Simulation summary

Ca2NiAl3 (P63/mmc) by r²SCAN -> average Bader volume of Ca 14.0 Å³, average Bader volume of Ni 24.4 Å³, average Bader volume of Al 21.3 Å³
ZnIn6Ga (Amm2) by r²SCAN -> average Bader volume of Zn 19.3 Å³, average Bader volume of In 25.2 Å³, average Bader volume of Ga 21.7 Å³